Calculated properties

| compound | symmetry | system | functional | remark | result |
|---|---|---|---|---|---|
| MgPt3 | Cmmm | - | r2SCAN+D3(BJ)-ATM | - | N(E) within ~0.4 eV of EF 0.628 states/eV per atom |
| Pd3In | Pm-3m | - | HSE12s | - | N(E) within ~0.4 eV of EF 0.471 states/eV per atom |
| Hf3Si2 | P4/mbm | substitutional gold impurity at the hafnium site (4-fold site), substituted fraction x = 1/24 | HSE06 hybrid DFT | - | N(E) within ~0.4 eV of EF 0.458 states/eV per atom |
| TaNbCo3Cu | Amm2 | substitutional tungsten impurity at the tantalum site, substituted fraction x = 1/6 | DFT (PBEsol) | - | N(E) within ~0.4 eV of EF 1.324 states/eV per atom |
| Pt2ZnSi2 | C2/m | Ge substituting for Si, 25% Ge | DFT (PBEsol) | - | N(E) within ~0.4 eV of EF 0.276 states/eV per atom |
| Sc2IrO6 | P42/mnm | - | r2SCAN meta-GGA | - | N(E) within ~0.4 eV of EF 0.586 states/eV per atom |
| Cu11In9 | P2/m | substitutional lead impurity at the indium site (site 1 of 5), substituted fraction x = 1/18 | r2SCAN meta-GGA | - | N(E) within ~0.4 eV of EF 0.244 states/eV per atom |
| Mg2MnIr5B2 | P4/mbm | - | r2SCAN meta-GGA | not the ground state | N(E) within ~0.4 eV of EF 0.349 states/eV per atom; near-EF spin polarization 26.70 %; maximum spin magnetic moment on a single atom 3.333 μ_B |
| Hf2Pd3Ag | P4mm | neutral hafnium-on-palladium antisite (next to 1 Ag, 5 Hf and 4 Pd), 24-atom host supercell | HSE12s | - | N(E) within ~0.4 eV of EF 0.398 states/eV per atom |
| Zr2Nb2CN | P4mm | - | r2SCAN meta-GGA | - | N(E) within ~0.4 eV of EF 0.640 states/eV per atom |
| SnSi8C | Cm | neutral silicon vacancy defect (site 1 of 8), 30-atom host supercell | HSE06 hybrid DFT | - | N(E) within ~0.4 eV of EF 0.261 states/eV per atom |
| TaNb14Mo | P4/mmm | neutral niobium vacancy defect (site 2 of 5), 32-atom host supercell | AM05 | - | N(E) within ~0.4 eV of EF 1.259 states/eV per atom |
| Ta2NbNi3Al6 | Cm | neutral niobium-on-aluminum antisite (site 3 of 6), 36-atom host supercell | DFT (PBEsol) | - | N(E) within ~0.4 eV of EF 0.661 states/eV per atom |
| Hf3Ti4N7 | R-3m | substitutional hydrogen impurity at the nitrogen site (site 4 of 4), 14.3% H doping | r2SCAN meta-GGA | - | N(E) within ~0.4 eV of EF 0.382 states/eV per atom |
| RuNiCu9Al | P3m1 | neutral Cu vacancy (next to 8 Cu), 36-atom cell | optB88-vdW | - | N(E) within ~0.4 eV of EF 0.640 states/eV per atom |
| NbIrCo4 | F-43m | - | r2SCAN+rVV10 | - | N(E) within ~0.4 eV of EF 0.959 states/eV per atom; near-EF spin polarization -59.69 %; maximum spin magnetic moment on a single atom 1.943 μ_B |
| HfW2TiSi4 | Pm | - | r2SCAN meta-GGA | - | N(E) within ~0.4 eV of EF 0.391 states/eV per atom |
| MnRu4Ge3 | I4/mmm | - | DFT (PBEsol) | - | N(E) within ~0.4 eV of EF 0.468 states/eV per atom; maximum spin magnetic moment on a single atom 3.049 μ_B |
| PtIn5 | Fmmm | - | HSE06 hybrid DFT | - | N(E) within ~0.4 eV of EF 0.199 states/eV per atom |
| Y2Cu7Al | P-4m2 | substitutional silver impurity at the copper site (site 2 of 5), substituted fraction x = 1/28 | GAM | - | N(E) within ~0.4 eV of EF 0.547 states/eV per atom |
| Zr5C3Sn2 | P-1 | - | r2SCAN meta-GGA | - | N(E) within ~0.4 eV of EF 0.288 states/eV per atom |
| ScTiCu4Al2 | P4/mmm | Si substituting for Al (14-fold site), 1 in 8 | DFT (PBEsol) | - | N(E) within ~0.4 eV of EF 0.317 states/eV per atom |
| Zr3Ge2 | P4/mbm | Hf substituting for Zr (6-fold site), 8.33% Hf | DFT (PBEsol) | - | N(E) within ~0.4 eV of EF 0.700 states/eV per atom |
| Ga2B5P6Sb | R3m | neutral P vacancy (site 1 of 6), 42-atom cell | DFT (PBEsol) | doubtful: a label or description may not fit the structure that was computed | N(E) within ~0.4 eV of EF 0.148 states/eV per atom |